First-principles data

Formula  Symmetry  System  Functional  Remark  Result
tetragonal BiSn3Ni12  P4/mmm  Zn_Ni defect (site 3 of 5), 4.17% Zn doping  r²SCAN+rVV10  -  density of states within about 0.4 eV of the Fermi level 0.616 states/eV per atom
MgPt4PdSb  P4/mmm  neutral Mg vacancy, 28-atom cell  MS-PBEl  -  density of states within about 0.4 eV of the Fermi level 0.568 states/eV per atom
trigonal Pd9Co19Fe2  P31m  near configuration  BEEF-vdW  -  density of states within about 0.4 eV of the Fermi level 1.004 states/eV per atom; spin polarisation near the Fermi level -68.83 %; net spin moment of the cell 40.94 μB; largest spin moment on one atom 2.907 μB
tetragonal NpYSb2  P4/mmm  Nb_Np defect, 1/8 substitution  r2SCAN  -  density of states within about 0.4 eV of the Fermi level 0.376 states/eV per atom; spin polarisation near the Fermi level 71.38 %; largest spin moment on one atom 3.820 μB
hexagonal Au2Nb  P6/mmm  In_Nb defect, 1/9 substitution  HSE06  -  density of states within about 0.4 eV of the Fermi level 0.342 states/eV per atom
rhombohedral CuGeAsSe  R3m  -  r2SCAN  -  density of states within about 0.4 eV of the Fermi level 0.159 states/eV per atom
ReNi4  I4/m  -  PBEsol  -  density of states within about 0.4 eV of the Fermi level 0.872 states/eV per atom
monoclinic Pt4W  C2/m  -  mBEEF  -  density of states within about 0.4 eV of the Fermi level 0.833 states/eV per atom
trigonal Al6Zn2Ni  P31m  neutral V_Zn defect, calculated in a cell of 27 atoms  HSE06  -  density of states within about 0.4 eV of the Fermi level 0.305 states/eV per atom
rhombohedral TiTl2LiCl6  R-3  neutral V_Li defect, calculated in a cell of 40 atoms  PBEsol  doubtful  density of states within about 0.4 eV of the Fermi level 0.406 states/eV per atom
monoclinic WTa2Te4S2  Cm  -  r²SCAN+D3(BJ)  -  density of states within about 0.4 eV of the Fermi level 0.266 states/eV per atom
tetragonal AlAu4Ba2Ge3  P-4m2  neutral Al_Au defect (site 3 of 3), calculated in a cell of 30 atoms  HSE06  -  density of states within about 0.4 eV of the Fermi level 0.376 states/eV per atom
tetragonal GaPdHf4  P4/mcc  Ag_Pd defect, 1/4 substitution  HSE06  -  density of states within about 0.4 eV of the Fermi level 0.793 states/eV per atom
Hf4Ti3N7  R3m  C substituting for N (site 5 of 7), 14.3% C  r²SCAN+SOC  -  density of states within about 0.4 eV of the Fermi level 0.323 states/eV per atom
WPt2  Immm  -  LDA  -  density of states within about 0.4 eV of the Fermi level 0.510 states/eV per atom
Mg2CoZn3  R-3m  -  WC  -  density of states within about 0.4 eV of the Fermi level 0.461 states/eV per atom